- langasite-type Ca<sub>3</sub>Ga<sub>3</sub>Si<sub>2</sub>TaO<sub>14</sub>, Cl dopant on an O site (next to 1 Ga and 1 Si), 1 in 28: DFT-r2SCAN unit-cell parameter a 8.207 Å, unit-cell parameter c 5.056 Å, average nearest-neighbor distance at the 2-coordinate dopant site 2.360 Å, volumetric strain based on volume per atom 4.049 %
- MoAlN<sub>2</sub> [P3m1, #156], C dopant on a N site (next to 3 Al and 1 Mo), 25% C: DFT-r2SCAN unit-cell parameter a 3.121 Å, unit-cell parameter c 5.526 Å, average nearest-neighbor distance at the 4-coordinate dopant site 1.946 Å, volumetric strain based on volume per atom 4.784 %
- TaNbInC [P-6m2, #187], Zr dopant on a Ta site, 1 in 8: DFT-r2SCAN unit-cell parameter a 3.180 Å, unit-cell parameter c 14.46 Å, average nearest-neighbor distance at the 3-coordinate dopant site 2.267 Å, volumetric strain based on volume per atom 0.919 %
- Ti<sub>10</sub>Ge<sub>3</sub>Si<sub>3</sub> [P-62m, #189]: DFT-r2SCAN unit-cell parameter a 7.494 Å, unit-cell parameter c 5.158 Å
- RuNi [P3m1]: DFT-r2SCAN unit-cell parameter a 2.637 Å, unit-cell parameter c 16.19 Å
- Co5WSi4 [P4/mmm]: DFT-PBEsol unit-cell parameter a 2.688 Å, unit-cell parameter c 15.01 Å, density ρ 9.051 g cm⁻³, nearest-neighbor distance averaged over all atoms 2.383 Å, mean bond length at the W site for 12-fold coordination 2.669 Å
- Ca3SiO [Imma], Na substituting for Ca (11-fold site), 1 in 18: DFT-r2SCAN unit-cell parameter a 6.656 Å, length of lattice vector b 9.310 Å, unit-cell parameter c 6.653 Å, average nearest-neighbor distance at the 2-coordinate dopant site 2.371 Å, volumetric strain based on volume per atom -0.616 %
- hexagonal zirconium(II) oxide, Rh dopant on a Zr site (6-fold site), 1 in 18: DFT-r2SCAN unit-cell parameter a 5.300 Å, unit-cell parameter c 3.195 Å, average nearest-neighbor distance at the 6-coordinate dopant site 2.457 Å, volumetric strain based on volume per atom 0.652 %
- Ti4C2GeSn [P-6m2]: DFT-r2SCAN unit-cell parameter a 3.127 Å, unit-cell parameter c 13.30 Å
- Ti<sub>3</sub>Cr<sub>2</sub>Si<sub>3</sub> [P6<sub>3</sub>/mcm, #193], vanadium dopant on a Ti site, 1 in 12: DFT-r2SCAN unit-cell parameter a 7.204 Å, unit-cell parameter c 4.792 Å, average nearest-neighbor distance at the 15-coordinate dopant site 2.841 Å, volumetric strain based on volume per atom -0.730 %
- Mn<sub>2</sub>CoGe [F-43m, #216], Mg dopant on a Co site, 1 in 8: DFT-r2SCAN (remark: doubtful: the run may have ended in a false, metastable or unconverged electronic or spin state) unit-cell parameter a 5.987 Å, average nearest-neighbor distance at the 8-coordinate dopant site 2.756 Å, volumetric strain based on volume per atom 2.007 %
- δ-FeAl<sub>3</sub>Si<sub>2</sub> [Pbcn, #60], Sb dopant on a Si site, 1 in 8: DFT-r2SCAN unit-cell parameter a 6.082 Å, length of lattice vector b 6.080 Å, unit-cell parameter c 9.540 Å, average nearest-neighbor distance at the 9-coordinate dopant site 2.760 Å, volumetric strain based on volume per atom 3.373 %